First-principles data

YVO4 (I4_1/amd); DFT-r2SCAN; average potential for lithium uptake down to 0.05 V: 0.97 V; Li storage capacity down to 0.05 V: 657 mAh/g; volumetric change when discharged against lithium to a 0.05 V cut-off: 38 %